First-principles data

[GLLB-SC] carbon tetrafluoride phase II, 6 GPa: effective mass of electrons = 0.75 mₑ
[HSE06+D3(BJ)] C15H7Cl2N4O2 (space group P2_1/c, monoclinic), 1 GPa: effective mass of electrons = 1.15 mₑ
[DFT-PBEsol] LiNO3 (lithium nitrate) (space group R-3c, rhombohedral): effective mass of electrons = 3.72 mₑ
[TASK] ZrMo2O8 (zirconium molybdate) (space group C2/m, monoclinic), [001] axis strained uniaxially by -0.8%: effective mass of electrons = 1.04 mₑ
[DFT (LDA)] AlInCu2O4 (space group P2/m, monoclinic), 1.5 GPa: effective mass of electrons = 0.57 mₑ
[DFT (LDA)] Ga4CO4 (space group Cmc2_1, orthorhombic), cell parameters taken from Al4CO4: effective mass of electrons = 0.31 mₑ
[mBJ] Cd3Be2SSe4 (space group I-4m2, tetragonal), under biaxial strain of +3% in the (001) plane, other dimensions fixed: effective mass of electrons = 0.22 mₑ
[DFT (LDA)] ordered SnSe0.75Te0.25, ultrathin sheet (remark: doubtful): effective mass of electrons = 0.08 mₑ
[MS1] Rb3TaTe4 (space group I-43m), +3.6% biaxial strain in the (001) plane, other dimensions held: effective mass of electrons = 0.90 mₑ
[DFT-r2SCAN] V2O5 (space group Pbam), on the lattice of Ta2O5: effective mass of electrons = 0.84 mₑ
[DFT-PBEsol] ScC3O6H3 (space group R3m, rhombohedral): effective mass of electrons = 1.15 mₑ
[mTASK] GaAl4P4As (space group R3m): effective mass of electrons = 0.33 mₑ